Simulation summary

CaAgGa2Al (I-4m2) by r2SCAN meta-GGA → mean Bader basin volume (Ca) 14.6 Å³, mean Bader basin volume (Ag) 23.0 Å³, mean Bader basin volume (Ga) 24.4 Å³, mean Bader basin volume (Al) 12.9 Å³
AgGe2As3 (Cc) by r2SCAN meta-GGA → mean Bader basin volume (Ag) 23.1 Å³, mean Bader basin volume (Ge) 20.1 Å³, mean Bader basin volume (As) 26.7 Å³
TiWMn (Cmcm) by r2SCAN meta-GGA → mean Bader basin volume (Ti) 9.6 Å³, mean Bader basin volume (W) 19.0 Å³, mean Bader basin volume (Mn) 13.5 Å³
In5GaI6 (C2/m) by r²SCAN+rVV10 → mean Bader basin volume (In) 31.9 Å³, mean Bader basin volume (Ga) 25.2 Å³, mean Bader basin volume (I) 48.4 Å³
KCu4Se3 (P4/mmm) by r2SCAN meta-GGA → mean Bader basin volume (K) 20.8 Å³, mean Bader basin volume (Cu) 13.6 Å³, mean Bader basin volume (Se) 26.8 Å³
Ba3Zn2Sn2 (C2/m) by r2SCAN meta-GGA → mean Bader basin volume (Ba) 31.6 Å³, mean Bader basin volume (Zn) 29.0 Å³, mean Bader basin volume (Sn) 46.5 Å³
Zr2VPd9 (P4/mmm) by r2SCAN meta-GGA → mean Bader basin volume (Zr) 12.4 Å³, mean Bader basin volume (V) 10.6 Å³, mean Bader basin volume (Pd) 16.8 Å³
La3Pd2Cu9 (Immm) by r2SCAN meta-GGA → mean Bader basin volume (La) 20.9 Å³, mean Bader basin volume (Pd) 19.2 Å³, mean Bader basin volume (Cu) 15.6 Å³
HgIn2Se4 (I-4) by r²SCAN+rVV10 → mean Bader basin volume (Hg) 26.5 Å³, mean Bader basin volume (In) 21.0 Å³, mean Bader basin volume (Se) 32.8 Å³
NaCuPuS3 (Cmcm) by r2SCAN meta-GGA → mean Bader basin volume (Na) 10.2 Å³, mean Bader basin volume (Cu) 13.1 Å³, mean Bader basin volume (Pu) 18.5 Å³, mean Bader basin volume (S) 29.1 Å³
Tl2Pb2NpO6 (C2/m) by r²SCAN+U → mean Bader basin volume (Tl) 29.8 Å³, mean Bader basin volume (Pb) 23.6 Å³, mean Bader basin volume (Np) 14.2 Å³, mean Bader basin volume (O) 15.3 Å³
La2Ag2Sn (Immm) by r2SCAN meta-GGA → mean Bader basin volume (La) 25.2 Å³, mean Bader basin volume (Ag) 25.5 Å³, mean Bader basin volume (Sn) 32.5 Å³
Mg2CuSi2 (C2/m) by r2SCAN meta-GGA → mean Bader basin volume (Mg) 6.3 Å³, mean Bader basin volume (Cu) 17.6 Å³, mean Bader basin volume (Si) 26.2 Å³
(C6H18N2)Cl2 (P-1) by r²SCAN+rVV10 → mean Bader basin volume (C) 8.7 Å³, mean Bader basin volume (H) 5.4 Å³, mean Bader basin volume (N) 8.8 Å³, mean Bader basin volume (Cl) 34.5 Å³
CuFe5(PO4)6 (R3) by r²SCAN+U → mean Bader basin volume (Cu) 7.8 Å³, mean Bader basin volume (Fe) 7.9 Å³, mean Bader basin volume (P) 2.8 Å³, mean Bader basin volume (O) 14.8 Å³
CsRbMgF4 (I4mm) by r2SCAN meta-GGA → mean Bader basin volume (Cs) 32.2 Å³, mean Bader basin volume (Rb) 25.2 Å³, mean Bader basin volume (Mg) 4.6 Å³, mean Bader basin volume (F) 15.0 Å³